First-principles data

Formula & Symmetry & Method & Remark & Result \\
\hline
Hf2ZrMoSe8 & #12 & r²SCAN+rVV10 & not the ground state & computed band gap 0.00 eV \\
Hf5Mg & #123 & DFT-LDA & - & energy of formation 0.05 eV per atom \\